The band of the N-H stretch of hydrogen-bonded NH bonded to three Ti (2 modes per cell) at the reacting site after the step N-H* + MoO2Cl2 → N-MoO2Cl* + HCl on TiN(111) (1 ML NH on the next-layer N sites) (0.9 nm² per periodic cell) was studied in DFT (PBEsol) (remark: such values missed their lab check in r2SCAN+rVV10; an idealized termination; the product may have lower forms), where its intensity-weighted average harmonic wavenumber equals 3344 cm^-1.

Within harmonic transition-state theory on rev-vdW-DF2, the reaction NiCp2* → Ni(cyclo[CCHCHCHCH])(Cp)* + H* on Al-terminated Ni2Al3(10-11) (remark: this method missed its lab check on barriers) is found to have a log10 of the forward rate coefficient in s⁻¹ at 200 °C of 0.3, a log10 of the forward rate coefficient in s⁻¹ at 300 °C of 2.6, a log10 of the forward rate coefficient in s⁻¹ at 400 °C of 4.2, a log10 of the reverse reaction rate per site in s⁻¹ at unit coverages and 300 °C of -19.6 and a log10 of the reactive uptake coefficient per gas-surface collision at T = 300 °C of -0.1.